BaAl2HfO6 (#155), at 6 GPa
functional: PBEsol
a-axis lattice constant: 5.277 angstrom
c-axis lattice parameter: 12.89 angstrom
crystal density: 7.465 g cm⁻³
⟨dNN⟩: 1.969 angstrom
mean Al-site bond distance (CN = 6): 1.915 angstrom